Compound; Space group; Theory; Result
C₇H₁₀Cl₃NO₄; #144; r2SCAN+rVV10; "electrons per atom (filled shells, C 2p) 2.5; band centre from the valence band top (filled shells, C 2p) -4.66 eV; electrons per atom (filled shells, H 1s) 0.6; band centre from the valence band top (filled shells, H 1s) -5.12 eV; electrons per atom (filled shells, O 2p) 4.7; band centre from the valence band top (filled shells, O 2p) -2.83 eV"
Y₂Ga₆Al; #164; DFT-r2SCAN; "electrons per atom (filled shells, Al 3p) 2.0; band centre from the Fermi level (filled shells, Al 3p) -4.33 eV"